Calculations on cubic Na6MgH8 (Fm-3m, No. 225) with DFT-HSE06 yield a calculated direct gap Eg^dir of 4.84 eV and a calculated SOC-corrected band gap of 4.65 eV. Calculations on Ca4CeN4 (C2/m) with DFT-HSE06 yield a calculated direct gap Eg^dir of 1.28 eV and a calculated SOC-corrected band gap of 1.12 eV. With DFT-HSE06, we obtain for cubic Ni3B7O13I (F-43c, No. 219) a calculated direct gap Eg^dir of 4.01 eV and a calculated SOC-corrected band gap of 3.83 eV. With DFT-HSE06, we obtain for arsenopyrite-type iridium pernitride a calculated direct gap Eg^dir of 1.75 eV, a calculated SOC-corrected band gap of 1.10 eV and a calculated direct gap Eg,dir with spin-orbit coupling included of 1.73 eV.